formula, system, functional, remark, ECN_av(In), avg. bond length (In) [Å], mean In Bader charge [e], minimum In–In separation [Å], minimum distance r_min from In to the O vacancy site [Å], average change in bond vectors far from the dopants [Å]
free-standing (100) slab of polar orthorhombic (Pca21) HfO₂ with 6 cation layers, "polar axis [001], bare (1×2) slab, 2 In on Hf sites and 1 oxygen vacancy per 51 Å², dopants in the 2nd cation layer", r2SCAN+rVV10, not checked against measurements, 5.55, 2.148, 1.96, 3.64, 2.09, 0.02